DFT results

[HSE06 hybrid DFT] Ag₀.₁₂₅Cu₀.₈₇₅AlTe₂ [#122], chemically disordered alloy: calculated E_g = 2.21 eV
[HSE06 hybrid DFT] Gd₂Ti₁.₅Ru₀.₅O₇ [#227], chemically disordered alloy: calculated E_g = 1.97 eV
[r²SCAN+U+rVV10] monoclinic Mn₂SnBr₆ [#12]: calculated E_g = 2.74 eV
[HSE06 hybrid DFT] MgS₀.₃₇₈Se₀.₆₂₂ [#216], chemically disordered alloy: calculated E_g = 3.85 eV
[HSE06 hybrid DFT] Ca₀.₂₅Sr₀.₇₅Ta₂O₆ [#62], chemically disordered alloy: calculated E_g = 4.94 eV
[HSE06 hybrid DFT] Cu₁.₅Ag₀.₅ZnSiS₄ [#7], chemically disordered alloy: calculated E_g = 2.98 eV
[HSE06 hybrid DFT] GeSe₀.₃₇₈Te₀.₆₂₂ [#160], chemically disordered alloy: calculated E_g = 0.77 eV
[r2SCAN meta-GGA] rhombohedral YScN₂ [#166]: calculated E_g = 0.41 eV
[r2SCAN meta-GGA] pyrochlore Gd₂Ru₂O₇: calculated E_g = 0.13 eV
[HSE06 hybrid DFT] Lu2Ti1.3Sn0.7O7 [Fd-3m], random alloy: calculated E_g = 4.64 eV
[r²SCAN+U] rhombohedral SrNiF₆ [#166]: calculated E_g = 2.27 eV
[HSE06 hybrid DFT] Zn₂MoO₄(Se₀.₂Te₀.₈O₃) [#4], chemically disordered alloy: calculated E_g = 4.89 eV